Computed values

Within DFT (LDA), CdPbSeTe (11-20) (R3m, no. 160) (4.2 Å slab) is found to have an average nearest-neighbour interatomic distance of 2.679 angstrom, a z_max − z_min of the slab's atomic positions of 2.616 angstrom and a shortest interatomic distance of 2.597 angstrom.

Within DFT-PBE, orthorhombic MgGeN2 (010) (16.6 Å slab) is found to have an average nearest-neighbour interatomic distance of 1.907 angstrom, a z_max − z_min of the slab's atomic positions of 15.29 angstrom and a shortest interatomic distance of 1.758 angstrom.

Within DFT-PBEsol, TlAgSe2 (11-20) (R3m, no. 160) (6.5 Å slab) is found to have an average nearest-neighbour interatomic distance of 2.564 angstrom, a z_max − z_min of the slab's atomic positions of 4.927 angstrom and a shortest interatomic distance of 2.504 angstrom.

A (10-10) film of SiO2 (about 7 Å thick, with S for the outermost O) was studied in DFT-PBEsol, where its average nearest-neighbour interatomic distance equals 1.700 angstrom, its distance between the outermost atomic planes equals 7.032 angstrom and its nearest-neighbor distance between a substituted site and the rest of the film equals 2.241 angstrom.

IrNbGe (010) (Pnma, no. 62) (5.9 Å slab) was studied in DFT-PBE, where its average nearest-neighbour interatomic distance equals 2.517 angstrom, its z_max − z_min of the slab's atomic positions equals 4.622 angstrom and its shortest interatomic distance equals 2.410 angstrom.

Ni2CoMn (110) (Pmmm, no. 47) (6.1 Å slab) was studied in DFT-PBEsol (remark: not the ground state), where its average nearest-neighbour interatomic distance equals 2.410 angstrom, its z_max − z_min of the slab's atomic positions equals 4.502 angstrom and its shortest interatomic distance equals 2.388 angstrom.

Within PBE+D3(BJ), a two-dimensional (2D) nanosheet of As2SSe2 (Cm, no. 8) (layer count 2) is found to have an average nearest-neighbour interatomic distance of 2.451 angstrom, a distance between the outermost atomic planes of 12.46 angstrom and an average spacing between neighboring layers of 6.606 angstrom.

Within DFT-PBE, VHfGe (001) (I4/mmm, no. 139) (21.6 Å slab) is found to have an average nearest-neighbour interatomic distance of 2.652 angstrom, a z_max − z_min of the slab's atomic positions of 18.90 angstrom and a shortest interatomic distance of 2.624 angstrom.